{"compound": "(0001) face of ruthenium with 25% of its hcp hollows filled by oxygen in a 2×2 superstructure", "system": "surface Ru atom (bonded to 9 Ru, and to O of the adsorbate; 1.2 Å below the adsorbate-free surface's top heavy atom) beside intact adsorbed MeSO3H, surface coverage 0.99 nm⁻²", "method": "r2SCAN ΔSCF on r2SCAN+rVV10 geometries", "remark": "its lab check passed, but had no case like this; at best metastable, as a reacted form is lower", "core-level Ru 3d5/2 binding energy (from the Fermi level, calibrated to one measured line) [eV]": 279.72, "core-level Ru 3d5/2 binding-energy shift (relative to the substrate's own line) [eV]": -0.28, "initial-state part of the Ru 3d5/2 shift (relative to the substrate's own line) [eV]": -0.22, "final-state (screening) part of the Ru 3d5/2 shift (relative to the substrate's own line) [eV]": -0.06}